[PET-MAD-S 1.6 (machine-learned potential)] Na2LiTlI4 (Cmmm), -1% biaxial strain in the (010) plane: V/N = 33.5 A^3/atom